Computed values

Li3BiS4 (I4/mmm, #139) / hybrid DFT (HSE06) / calculated band gap E_g 0.00 eV
GaSiP (R3m) / hybrid DFT (HSE06) / m_e* 0.32 m₀
In3Al3Se2Te4 (Cm, #8), under biaxial strain of +1% in the (001) plane / rev-vdW-DF2 / calculated band gap E_g 0.98 eV
Ta3WC4 (Pm-3m) / hybrid DFT (HSE06) / ΔE_f -0.46 eV per atom